First-principles data

non-crystalline In–Ga–Zn oxide with [In]:[Ga]:[Zn] = 1:3:6, Ga atom (bonded to 4 O; 3.73 Å from the defect) at interstitial H (charge -1; as a hydroxyl; nearest metals Zn at 2.5 Å, Ga at 2.5 Å, In at 2.6 Å, Zn at 2.6 Å and Zn at 2.9 Å) by DFT (r2SCAN) (remark: such values missed their lab check; a learned potential made the glass; metals trap two of the electrons, and in HSE06 such forms are almost never as stable as charge +1; includes a lasting rearrangement of the glass) => ⁷¹Ga quadrupole coupling C_Q (eQV_zz/h) -15.2 MHz, electric field gradient asymmetry parameter 0.69
amorphous Ga-Zn mixed oxide with a molar Ga-to-Zn ratio of 2:1, O atom (bonded to 2 Ga and 1 Zn; 3.53 Å from the defect) at interstitial H (charge -1; as H on metal; nearest metals Ga at 1.6 Å, Ga at 2.1 Å, Ga at 2.9 Å, Zn at 3.1 Å and Zn at 3.2 Å) by HSE06 on r2SCAN geometries (remark: such values missed their lab check; a learned potential made the glass; usually not the lowest form at this charge; includes a lasting rearrangement of the glass) => ¹⁷O quadrupolar coupling constant C_Q 3.91 MHz
gas-phase dissociative electron attachment e⁻ + MoO2(NEtMe) → MoO(NEtMe) + O⁻ by ωB97M-V//ωB97X-D3(BJ) (remark: not checked against measurements) => Eth (thermochemical, 0 K) 5.01 eV
amorphous SiN:H network in which H makes up 20% of the atoms (Si₄₄N₆₂H₂₆ cell), one CH4 molecule, at one cell's bottleneck, in a ring of 6 Si and 6 N atoms, centred 1.77 Å from the nearest atom of the undisturbed glass, closest contact H to H 1.62 Å, at the transition state by r2SCAN+rVV10 (remark: the glass is a bond-switching model) => ω_harm of the guest (7th highest mode, fixed host) 1410 cm⁻¹, ω_harm of the guest (8th highest mode, fixed host) 1290 cm⁻¹, ω_harm of the guest (9th highest mode, fixed host) 1260 cm⁻¹, ω_harm of the guest (10th highest mode, fixed host) 750 cm⁻¹, ω_harm of the guest (11th highest mode, fixed host) 700 cm⁻¹, ω_harm of the guest (12th highest mode, fixed host) 510 cm⁻¹
monoclinic HfO₂, space group P21/c, doped with barium (3.12% of cation sites) and containing 1.56% compensating oxygen vacancies, polar-phase (111) in-plane lattice, ε∥ = -2%, this phase in its lowest-energy epitaxial orientation, single quasirandom Hf₃₁BaO₆₃ supercell by DFT (PBEsol) (remark: not checked against measurements; the monoclinic phase is strongly distorted) => relative energy with respect to the ferroelectric Pca2_1 film 12.4 meV per formula unit
(101) surface of α-cristobalite SiO₂ with 4.9 Q³ silanols/nm², band of the bend of OH bonded to In and Si (one mode per cell) at the reacting site after the step O-H* + InMe3 → O-InMe2* + CH4, 1.6 nm² per periodic cell by rev-vdW-DF2 (remark: not checked against measurements; the product may have lower forms) => IR band intensity per simulation cell (electric field along the surface normal) 55 km/mol
4H-SiC (#186), O-vacancy pair (Oᵢ–Va_Si), 4H polytype, charge -1, spin 1/2, on the hexagonal site of Si, about Cs symmetry, nucleus: C with 4 Si at 1.87 to 1.89 Å, 2.87 Å from the atom with the most spin, mean of 2 alike by PBEsol on HSE06 geometries => carbon-13 contact hyperfine coupling 16.1 MHz, axial component b of the carbon-13 hyperfine tensor (A∥ = a + 2b) 3.08 MHz, local spin population from Voronoi analysis 0.032 electrons
KIn4 (I4/mmm), r2SCAN structure by DFT (r2SCAN) => ρλ along the a axis at constant λ 17.7 ×10⁻¹⁶ Ω m², resistivity–mean free path product for transport along c, constant-λ approximation 61.5 ×10⁻¹⁶ Ω m², ρλ product (constant mean free path, from the direction-averaged conductivity) 23.2 ×10⁻¹⁶ Ω m²